Relaxed structures from a DFT study of the aqueous cleavage of the Si-Si bond of Si(SiH3)(OH)2-SiH3 (a cluster model of silicon) by HF2⁻; 4 further explicit waters

They can include metastable forms and fragments. Learned potentials proposed many of the starting structures.

The reactants' complex (2 F, 17 H, 6 O and 3 Si atoms, charge -1, singlet), relaxed in B3LYP-D4 in a continuum of water:
28
pbc="F F F"
O -1.602 -0.314 0.693
Si -1.312 0.371 -0.781
O 0.123 -0.139 -1.438
Si -1.324 2.728 -0.629
Si -2.991 -0.444 -2.208
F 1.248 -1.776 2.999
F -0.033 0.133 2.721
O 0.748 -2.837 -1.303
O 2.632 -2.12 0.631
O 1.789 1.917 1.976
O 2.416 0.483 -0.302
H -1.014 -0.103 1.468
H 0.989 0.17 -1.023
H -0.282 3.244 0.299
H -2.647 3.204 -0.141
H -1.086 3.334 -1.968
H -4.341 -0.075 -1.702
H -2.839 0.126 -3.574
H -2.921 -1.928 -2.311
H 0.664 -0.915 2.885
H 0.443 -1.906 -1.417
H -0.017 -3.306 -0.938
H 1.967 -2.473 -0.005
H 2.155 -2.058 1.484
H 1.341 2.743 1.739
H 1.069 1.317 2.29
H 2.229 1.041 0.492
H 2.594 -0.419 0.062

The products' complex (2 F, 17 H, 6 O and 3 Si atoms, charge -1, singlet), relaxed in B3LYP-D4 in a continuum of water:
28
pbc="F F F"
O -0.403 0.318 1.755
Si 0.197 1.701 1.122
O 1.16 1.448 -0.158
Si -1.416 3.317 0.612
Si -0.466 1.276 -3.037
F 1.101 2.282 2.349
F 0.215 -2.542 -1.031
O 1.714 -1.582 2.328
O 0.738 -3.891 1.133
O 2.18 -0.952 -0.42
O -1.685 -1.327 0.174
H -0.925 -0.301 1.149
H 0.835 0.574 -3.14
H -2.441 2.732 -0.289
H -2.083 3.781 1.857
H -0.793 4.485 -0.062
H -1.32 0.625 -2.019
H -0.255 2.7 -2.685
H -1.153 1.206 -4.354
H 1.439 -1.548 -0.73
H 0.968 -0.951 2.267
H 1.337 -2.437 2.012
H 0.5 -3.434 0.277
H -0.101 -4.216 1.49
H 2.254 -1.174 0.533
H 1.568 0.534 -0.301
H -0.966 -1.797 -0.352
H -2.198 -0.828 -0.48

An intermediate (2 F, 17 H, 6 O and 3 Si atoms, charge -1, singlet), relaxed in B3LYP-D4 in a continuum of water:
28
pbc="F F F"
O 1.007 1.022 1.163
Si 1.849 0.493 -0.212
O 0.248 -0.465 -0.718
Si 3.047 -1.53 -0.075
Si 1.749 1.744 -2.207
F 3.283 1.387 0.266
F -1.726 0.809 -1.453
O -1.656 1.771 1.007
O -2.754 -0.508 1.953
O -3.668 -0.873 -0.754
O -0.663 -2.075 1.181
H 1.548 1.587 1.736
H -3.549 -0.863 0.215
H 4.087 -1.567 -1.143
H 2.225 -2.763 -0.221
H 3.767 -1.623 1.228
H 0.843 1.198 -3.254
H 3.108 1.846 -2.809
H 1.304 3.138 -1.914
H -0.572 0.076 -1.051
H -1.774 1.518 0.056
H -0.702 1.576 1.155
H -3.082 -0.439 2.862
H -1.447 -1.585 1.537
H -2.965 -0.253 -1.072
H -2.387 0.387 1.716
H -1.019 -2.906 0.831
H -0.099 -1.104 -0.025

An intermediate (2 F, 17 H, 6 O and 3 Si atoms, charge -1, singlet), relaxed in B3LYP-D4 in a continuum of water:
28
pbc="F F F"
O 0.428 -0.276 -1.188
Si -0.152 1.202 -0.568
O -1.84 0.822 -0.951
Si -0.557 1.352 1.745
Si 0.044 3.083 -1.975
F 1.603 1.646 -0.065
F 0.378 -3.533 1.229
O -0.819 -2.536 -0.547
O 3.158 -0.531 -0.348
O -3.057 -1.267 0.218
O 2.387 -1.879 1.966
H -0.335 -1.703 -0.824
H -2.039 0.754 -1.897
H 0.33 0.411 2.493
H -1.952 1.061 2.186
H -0.233 2.717 2.253
H 0.107 4.34 -1.172
H -1.087 3.26 -2.935
H 1.293 3.046 -2.791
H 1.384 -0.439 -1.046
H -0.182 -3.072 0.423
H -1.705 -2.202 -0.235
H 2.845 0.377 -0.153
H 2.935 -1.038 0.468
H -2.688 -0.445 -0.212
H -3.859 -1.481 -0.283
H 1.961 -1.182 2.488
H 1.652 -2.487 1.72

An intermediate (2 F, 17 H, 6 O and 3 Si atoms, charge -1, singlet), relaxed in B3LYP-D4 in a continuum of water:
28
pbc="F F F"
O 0.963 0.075 -1.47
Si 0.569 -1.424 -0.957
O 0.133 -1.479 0.621
Si -1.073 -2.287 -2.38
Si -2.986 -0.738 0.808
F 1.926 -2.321 -1.024
F 3.495 0.601 1.832
O 3.19 1.265 -0.752
O -1.01 1.973 -0.798
O -0.029 2.546 1.688
O 1.217 0.295 2.377
H 1.823 0.521 -1.187
H -0.886 -1.296 0.772
H -1.636 -3.54 -1.818
H -0.49 -2.576 -3.717
H -2.16 -1.289 -2.537
H -4.107 -1.608 0.256
H -3.686 -0.266 2.075
H -3.281 0.502 -0.041
H 2.453 0.456 2.09
H 3.941 0.932 -1.267
H 3.39 1.024 0.184
H -0.333 1.335 -1.114
H -1.793 1.424 -0.608
H -0.784 2.752 2.26
H -0.42 2.377 0.792
H 0.729 1.141 2.149
H 0.843 -0.392 1.767
